Simulation summary

When the reaction Ru(tmm)(CO)3 → Ru(tmm)(CO)2* + CO* (Ru(tmm)(CO)3 = tricarbonyl(trimethylenemethane)ruthenium) at a full inhibitor layer of phenylphosphonic acid (bound by PhPO3H2 → PC6H6O3* + ½ H2; 4.5 per nm²) on clean TiN(100) (in-plane cell area 1.78 nm², pressure of the gas 10 Pa) is calculated with transition-state theory on rev-vdW-DF2//r2SCAN+rVV10 (remark: not checked against measurements; from a constrained structure, not a true saddle; with estimated vibrations), the log10 of the reaction probability per collision (250 °C) is -47.8.